Calculated properties

r2SCAN+rVV10 run on amorphous LaAlO3, reaction La-O + HBr → La-Br + H-O of one molecule with one La-O bond, at one 2.45 Å bond picked for a low transition state, with the attacked La bonded to 7 O, and the leaving O to 1 Al and 2 La at angles of 96° and 122° to the bond, in the product (remark: a learned potential made the glass; other bonds change too; the molecule falls apart with no barrier; the attacked bond doesn't fully break) finished: distance from the attacked La to the leaving O = 2.76 Å, distance from the attacked La to the molecule's Br = 3.16 Å, distance from the molecule's Br to the transferred H = 2.29 Å, distance from the leaving O to the transferred H = 0.99 Å